{"formula": "the second transition state in the aqueous cleavage of the Si-Si bond of Si(OSiH3)3-SiH3 (a cluster model of silicon under its native oxide) by F⁻", "case": "3 further explicit waters, etchant at 1 mol/L, associative path; at this point: Si-Si breaks", "xc": "B3LYP-D4/C-PCM", "Si-Si bond distance (bond to the leaving group) [Å]": 3.167, "imaginary frequency (absolute value) [cm⁻¹]": 113}
{"formula": "InGaZnO4 (amorphous, quench rate = 270 K/ps)", "case": "O atom (bonded to 1 In and 3 Zn; 3.48 Å from the defect) at an O vacancy (charge 0; the missing O was bonded to 1 In and 2 Zn; nearest metals Zn at 1.4 Å, In at 1.7 Å, Zn at 1.8 Å, In at 3.2 Å and Zn at 3.5 Å)", "xc": "HSE06 on r2SCAN geometries", "remark": "such values missed their lab check; a learned potential made the glass; the structure isn't a minimum in HSE06", "¹⁷O quadrupolar coupling constant C_Q [MHz]": 3.42}